First-principles data

clean Ir(100) surface after uptake of 6.8 N atoms/nm², 1.18 nm² cell; r2SCAN+rVV10 (remark: from a provisional projection); average N–Ir ICOHP of added N bonded to 3 Ir: -5.03 eV; mean N-Ir bond order (ICOBI) for added N bonded to 3 Ir: 0.70